Simulation summary

formula	symmetry	theory	calculated Eg [eV]
monoclinic Ba2SrIrO6	C2/m, #12	DFT-PBEsol	0.0